Calculations on tetragonal Ac1 P2 Th2 [I41/amd] with DFT-r2SCAN yield a calculated density of 8.23 g cm⁻³, a cohesive energy (E_coh) of 5.66 eV atom⁻¹ and a total DOS at the Fermi energy of 0.746 per eV per atom.
Calculations on SrPbSiO3(SeO3) [Cm] with DFT-r2SCAN yield a calculated density of 5.44 g cm⁻³, a decomposition energy (negative if stable) of 28 meV/atom and a cohesive energy (E_coh) of 5.07 eV atom⁻¹.